{"compound": "tetragonal Ag2FeF6", "space_group": "P42/mnm", "method": "r2SCAN+U", "calculated Eg [eV]": 0.0}